{"compound": "amorphous Ga-Zn oxide (Ga:Zn = 5:1)", "system": "O atom (neighbours Ga at 1.80 Å (which has 4 O), Ga at 1.84 Å (3 O); 3.79 Å from the defect) at an O vacancy holding one H (charge -1; as H on metal; the missing O was bonded to 3 Ga; nearest metals Ga at 1.9 Å, Ga at 2.0 Å, Ga at 2.5 Å, Ga at 2.9 Å and Zn at 3.0 Å)", "method": "r2SCAN ΔSCF", "remark": "not checked against measurements; a learned potential made the glass; metals trap two of the electrons; includes a lasting rearrangement of the glass; without the cell's charged background, about 0.2 eV higher per unit of positive charge", "core-level O 1s binding-energy shift (relative to its element's mean in the defect-free film) [eV]": -1.60}